Computed values

harmonic transition-state theory on optB88-vdW//rev-vdW-DF2 run on POF₃* → PF₂O* + F* on Rh(100) (remark: the same calculation in rev-vdW-DF2 missed its lab check on barriers) finished: log10 of the forward rate constant in s⁻¹ (200 °C) = 11.1, log10 of the forward rate constant in s⁻¹ (300 °C) = 11.4, log10 of the forward rate constant in s⁻¹ (400 °C) = 11.7, log10 of the backward rate constant in s⁻¹ (300 °C, per site at unit coverages) = 4.2, log10 of the reaction probability per collision from the gas (300 °C) = 0.0
harmonic transition-state theory on rev-vdW-DF2 run on reaction Ir(EtCp)(chd)* → Ir(cyclo[CH2CHCHCHCHCH])(EtCp)* + H* on Ir(111) precovered with 5.0 O per nm², 1.61 nm² cell, chd: 1,3-cyclohexadiene (remark: this method missed its lab check on clean surfaces' barriers; an adsorbed state may be short-lived; may be too fast, as any rise to the separated fragments isn't counted) finished: log10 of the forward rate constant in s⁻¹ (200 °C) = 8.4, log10 of the forward rate constant in s⁻¹ (300 °C) = 9.2, log10 of the forward rate constant in s⁻¹ (400 °C) = 9.7
harmonic transition-state theory on r2SCAN+rVV10//rev-vdW-DF2 run on *CHCHCHC → *CCHCHC + *H on the Al/Ru-terminated RuAl(110) facet (remark: the same calculation in rev-vdW-DF2 missed its lab check on barriers; the slab's lower magnetic state isn't used) finished: log10 of the forward rate constant in s⁻¹ (200 °C) = 11.4, log10 of the forward rate constant in s⁻¹ (300 °C) = 11.7, log10 of the forward rate constant in s⁻¹ (400 °C) = 11.9, log10 of the backward rate constant in s⁻¹ (300 °C, per site at unit coverages) = 6.7
harmonic transition-state theory on optB88-vdW//rev-vdW-DF2 run on CH₃CH₂I(ads) → CH₂CH₂I(ads) + H(ads) on acetylacetonate-covered Mo(110) (2.3 ligands/nm²), 1.75 nm² cell, acac: acetylacetonate (remark: the same calculation in rev-vdW-DF2 missed its lab check on clean surfaces' barriers; the layer has a lower arrangement that the search missed; the path may rise further; only an estimate, as no saddle converged; may be too fast, as any rise to the separated fragments isn't counted; a reactant or product has no intact minimum; further bonds break past the saddle) finished: log10 of the forward rate constant in s⁻¹ (200 °C) = 6.6, log10 of the forward rate constant in s⁻¹ (300 °C) = 7.4, log10 of the forward rate constant in s⁻¹ (400 °C) = 8.0
harmonic transition-state theory on r2SCAN+rVV10//rev-vdW-DF2 run on I-transfer step Al(N(CH₃)₂)3* + CuI* → Al(N(CH₃)₂)3I* + Cu* on Al/Cu-terminated η2-CuAl(001) (b < c < a axis setting) (remark: the same calculation in rev-vdW-DF2 missed its lab check on barriers; the barrier may be too low, as DFT didn't follow the whole path) finished: log10 of the forward rate constant in s⁻¹ (200 °C, per site at unit coverages) = -2.5, log10 of the forward rate constant in s⁻¹ (300 °C, per site at unit coverages) = 0.0, log10 of the forward rate constant in s⁻¹ (400 °C, per site at unit coverages) = 1.8, log10 of the backward rate constant in s⁻¹ (300 °C, per site at unit coverages) = 6.4
harmonic transition-state theory on optB88-vdW//rev-vdW-DF2 run on reaction Ru(cymene)(chd)* → Ru(cymene)* + chd* on Ru(10-15), chd: 1,3-cyclohexadiene, cymene: p-cymene (remark: the same calculation in rev-vdW-DF2 missed its lab check on barriers; an adsorbate's ring lies on the surface, and has nearly left its metal) finished: log10 of the forward rate constant in s⁻¹ (200 °C) = 9.1, log10 of the forward rate constant in s⁻¹ (300 °C) = 9.9, log10 of the forward rate constant in s⁻¹ (400 °C) = 10.5, log10 of the backward rate constant in s⁻¹ (300 °C, per site at unit coverages) = 3.0
harmonic transition-state theory on RPBE//rev-vdW-DF2 run on dissociation of adsorbed MoO₂Br into MoO₂* and Br* on Si-terminated Mo₅Si₃(110) (remark: no saddle, and the path may rise further) finished: log10 of the forward rate constant in s⁻¹ (200 °C) = 12.6, log10 of the forward rate constant in s⁻¹ (300 °C) = 12.7, log10 of the forward rate constant in s⁻¹ (400 °C) = 12.7, log10 of the backward rate constant in s⁻¹ (300 °C, per site at unit coverages) = 9.4
harmonic transition-state theory on RPBE//rev-vdW-DF2 run on surface step MoI₄* + H* → MoI₃* + HI* on the Mo/Si-terminated (110) surface of tetragonal MoSi₂ (remark: no saddle, and the path may rise further) finished: log10 of the forward rate constant in s⁻¹ (200 °C, per site at unit coverages) = -1.8, log10 of the forward rate constant in s⁻¹ (300 °C, per site at unit coverages) = 0.8, log10 of the forward rate constant in s⁻¹ (400 °C, per site at unit coverages) = 2.7, log10 of the backward rate constant in s⁻¹ (300 °C, per site at unit coverages) = 11.6
harmonic transition-state theory on r2SCAN+rVV10//rev-vdW-DF2 run on NH₂* → NH* + H* step on Al-terminated D0₂₃-ZrAl₃(110) (remark: the same calculation in rev-vdW-DF2 missed its lab check on barriers) finished: log10 of the forward rate constant in s⁻¹ (200 °C) = -0.9, log10 of the forward rate constant in s⁻¹ (300 °C) = 1.5, log10 of the forward rate constant in s⁻¹ (400 °C) = 3.3, log10 of the backward rate constant in s⁻¹ (300 °C, per site at unit coverages) = 2.3
harmonic transition-state theory on rev-vdW-DF2 run on *CH₃CCH → *CH₃CC + *H on the Co/Si-terminated CoSi₂(110) facet (remark: this method missed its lab check on barriers) finished: log10 of the forward rate constant in s⁻¹ (200 °C) = -3.1, log10 of the forward rate constant in s⁻¹ (300 °C) = -0.2, log10 of the forward rate constant in s⁻¹ (400 °C) = 1.9, log10 of the backward rate constant in s⁻¹ (300 °C, per site at unit coverages) = 6.3, log10 of the reaction probability per collision from the gas (300 °C) = 0.0
harmonic transition-state theory on RPBE//rev-vdW-DF2 run on the reaction cyclo[C(CH2CH3)(SiCl2)CHCHCHCH]* → cyclo[C(CH2CH3)(SiCl)CHCHCHCH]* + Cl* on Ni/Si-terminated NiSi(010) (axes b < a < c) (remark: the saddle has no imaginary mode on a rigid slab; may include a sideways shift of the top layer, which this method favours) finished: log10 of the forward rate constant in s⁻¹ (200 °C) = 7.9, log10 of the forward rate constant in s⁻¹ (300 °C) = 8.7, log10 of the forward rate constant in s⁻¹ (400 °C) = 9.3, log10 of the backward rate constant in s⁻¹ (300 °C, per site at unit coverages) = 7.2
harmonic transition-state theory on rev-vdW-DF2 run on SiH₃N(CH₃)₂* → N(CH₃)₂* + SiH₃* on Co/Si-terminated CoSi(100) with 13.7 Si/nm² preadsorbed, slab cell with a surface area of 1.17 nm² (remark: this method missed its lab check on clean surfaces' barriers; may be too fast, as any rise to the separated fragments isn't counted) finished: log10 of the forward rate constant in s⁻¹ (200 °C) = 8.1, log10 of the forward rate constant in s⁻¹ (300 °C) = 8.9, log10 of the forward rate constant in s⁻¹ (400 °C) = 9.4, log10 of the reaction probability per collision from the gas (300 °C) = -1.2